SrCo₄Si₆ in I4̄2m
functional: DFT (r2SCAN)
B0: 151 GPa

Ca₃Bi₂O in Cmcm
functional: r²SCAN+rVV10
B0: 46 GPa

Sr₅Ca₇ in Pmm2
functional: DFT (r2SCAN)
B0: 15 GPa

1T-TiS₂
functional: r²SCAN+rVV10
B0: 42 GPa
expt.: bulk modulus 45.9 GPa

Nb3TeICl6 in P3m1
functional: r²SCAN+rVV10
B0: 24 GPa

Y₅CuS₄ in C2/m
functional: DFT (r2SCAN)
B0: 86 GPa

V₂Au₃ in P4/nmm
functional: DFT (r2SCAN)
B0: 138 GPa

CuVF₆ in P1̄
functional: DFT (r2SCAN)
B0: 30 GPa

Zr₄FeN₂ in Cmcm
functional: DFT (r2SCAN)
B0: 174 GPa

ordered Ba₃Sb₀.₅P₁.₅ in P2₁/m
functional: r²SCAN+rVV10
B0: 30 GPa

ScRuSn in I4/mmm
functional: DFT (r2SCAN)
B0: 93 GPa

BaPd₂Al₃ in Cmcm
functional: DFT (r2SCAN)
B0: 88 GPa

Sc2Ru6BC in Fm-3m
functional: DFT (r2SCAN)
B0: 236 GPa

TiNiPdZn in I-4m2
functional: DFT (r2SCAN)
B0: 175 GPa

Mn₂WGa in Fm3̄m
functional: DFT (r2SCAN)
B0: 151 GPa

MgMnSnS₄ in Imma
functional: DFT (r2SCAN)
B0: 68 GPa

alpha-RuP4 in P21/c
functional: DFT (r2SCAN)
B0: 157 GPa

Ca₂AgAl₂ in C2/m
functional: DFT (r2SCAN)
B0: 48 GPa

Y₃In₃TiS₈ in R3̄m
functional: r²SCAN+rVV10
B0: 41 GPa

Li2ReCl6 in R-3
functional: r²SCAN+rVV10
B0: 19 GPa

RbDy(SO₄)₂ in Pnna
functional: DFT (r2SCAN)
B0: 40 GPa

CuNb2O6 in Pbcn
functional: DFT (r2SCAN)
B0: 132 GPa

FeRhPtCu in F-43m
functional: DFT (r2SCAN)
B0: 220 GPa

ScTi₅N₄ in C2/m
functional: DFT (r2SCAN)
B0: 205 GPa